Simulation summary

In3GaAs2Sb2 [Pmm2], +0.5% uniaxial strain along [010] by DFT-r2SCAN => energy relative to the unstrained structure 0.200 meV/atom, uniaxial stress (tension positive) 0.377 GPa